Computed values

Within DFT-PBEsol, MgZnSi2O6 [R3] (-1.2% axial strain in the [11-20] direction) is found to have a mean transverse normal strain of 0.324 %.
SnGeSi4 [P3m1] (+0.75% axial strain in the [1-100] direction) was studied in DFT-PBE, where its mean transverse normal strain equals -0.146 %.
Hf3ZrCN3 [R3m] (-0.5% axial strain in the [0001] direction) was studied in DFT-PBE, where its mean transverse normal strain equals 0.131 %.
Within DFT-PBEsol, MgZnO2 [R-3m] (+1% uniaxial strain along [0001]) is found to have a mean transverse normal strain of -0.236 %.
Within DFT-PBEsol, MgO [P42/mnm] (+1% uniaxial strain along [001]) is found to have a mean transverse normal strain of -0.453 %.
ScCu2GaO4 [P-3m1] (+1.6% uniaxial strain along [0001]) was studied in DFT-PBEsol, where its mean transverse normal strain equals -0.553 %.
C40 TaSi2 (-1.5% axial strain in the [1-100] direction) was studied in DFT (r2SCAN), where its mean transverse normal strain equals 0.235 %.
Within DFT-PBEsol, Ta2N [P-3m1] (-3.6% axial strain in the [0001] direction) is found to have a mean transverse normal strain of 1.373 %.